First-principles data

ScAlO3 (scandium aluminum oxide) (space group Pmc2_1) (at the lattice parameters of YAlO3) was studied in evGW@r2SCAN, where its calculated bandgap energy equals 6.94 eV.
ordered Cs0.5K0.5HS (space group Pm) (under biaxial strain of +2% in the (100) plane) was studied in HISS, where its calculated bandgap energy equals 4.54 eV.
Within PET-OMat-S (machine-learned potential), Sn5S2Se2Te (space group R3m) is found to have a volume of 27.5 A^3/atom.
SrNbNO2 (space group P4mm) was studied in HSE06+BSE, where its binding energy of the first direct exciton equals 0.419 eV, its lowest bright exciton energy equals 3.095 eV and its real part of the complex refractive index at 589 nm with excitonic effects equals 2.287.
Within PBEsol, BAl4AsSb4 (space group R3m) is found to have a ΔHf of 0.14 eV per atom.
ordered AlP0.8As0.2 (space group Imm2) was studied in r2SCAN (remark: doubtful), where its effective mass of electrons equals 0.32 m_e.
NaAlBiH (sodium aluminum bismuth hydride) (space group P6_3mc) was studied in r2SCAN+D3(BJ), where its ΔHf equals -0.25 eV per atom.
the Mg-Pt compound MgPt5 (space group Cmmm) (+1.5% strain along the [100] axis, no transverse cell relaxation) was studied in mBEEF, where its DOS within ~0.2 eV of EF equals 0.748 states/eV per atom.